With full matrix elements in PBEsol, on HSE06's bands, we obtain for HfBr2 [P63/mmc] (carriers: holes) a hole mobility μ_h (full matrix elements) of 880 cm² V⁻¹ s⁻¹.
With full matrix elements in PBEsol, on HSE06's bands, we obtain for SmPN2 [Pmmn] a hole mobility μ_h (full matrix elements) of 36 cm² V⁻¹ s⁻¹.
Calculations on 1T-PtS2 with full matrix elements in PBEsol, on HSE06's bands yield a hole mobility μ_h (full matrix elements) of 280 cm² V⁻¹ s⁻¹.
Calculations on Ag2CdSiTeS3 [Cm] with full matrix elements in PBEsol, on HSE06's bands yield a hole mobility μ_h (full matrix elements) of 32 cm² V⁻¹ s⁻¹.
With full matrix elements in PBEsol, on HSE06's bands, we obtain for ZrI2 [P63/mmc] (carriers: holes) a hole mobility μ_h (full matrix elements) of 3200 cm² V⁻¹ s⁻¹.
With full matrix elements in PBEsol, on HSE06's bands, we obtain for rhombohedral MoS2 (carriers: holes) a hole mobility μ_h (full matrix elements) of 450 cm² V⁻¹ s⁻¹.
Calculations on cubic BN (carriers: holes) with full matrix elements in PBEsol, on HSE06's bands yield a hole mobility μ_h (full matrix elements) of 360 cm² V⁻¹ s⁻¹.
Calculations on Th3As4 [I-43d] (carriers: holes) with full matrix elements in PBEsol, on HSE06's bands yield a hole mobility μ_h (full matrix elements) of 140 cm² V⁻¹ s⁻¹.
Calculations on zinc-blende GaP [F-43m] with full matrix elements in PBEsol, on HSE06's bands yield a hole mobility μ_h (full matrix elements) of 260 cm² V⁻¹ s⁻¹.
With full matrix elements in PBEsol, on HSE06's bands, we obtain for MgCdSi2As2P2 [P1] (carriers: holes) a hole mobility μ_h (full matrix elements) of 290 cm² V⁻¹ s⁻¹.
Calculations on CdI2-type SnSe2 (carriers: holes) with full matrix elements in PBEsol, on HSE06's bands yield a hole mobility μ_h (full matrix elements) of 30 cm² V⁻¹ s⁻¹.
Calculations on Be5Te4S [I-4] (carriers: holes) with full matrix elements in PBEsol, on HSE06's bands yield a hole mobility μ_h (full matrix elements) of 320 cm² V⁻¹ s⁻¹.